Simulation summary

GeSi<sub>2</sub>N<sub>4</sub> in P2<sub>1</sub>/m, no. 11, (010) facet, 5.9 Å film by DFT (PBEsol) -> E<sub>vac</sub> − E<sub>CBM</sub> 4.6 eV
Zr<sub>2</sub>S<sub>2</sub>TeSe, two-dimensional (2D) nanosheet by DFT (PBE) -> E<sub>vac</sub> − E<sub>CBM</sub> 5.1 eV